Compound; Symmetry; Case; Functional; Reflectance difference between polarizations at 560 nm [points]; Average 400–700 nm optical absorption per particle volume for a small spherical nanoparticle in water [μm² per μm³]; Average 700–1350 nm optical absorption per particle volume for a small spherical nanoparticle in water [μm² per μm³]; ⟨ε_2^inter⟩ (λ = 800–2500 nm)
tetragonal CsIr2Bi2; I4/mmm; wavelength: 560, thickness: 10; DFT (r2SCAN); 11; 14.2; 4.3; 5.7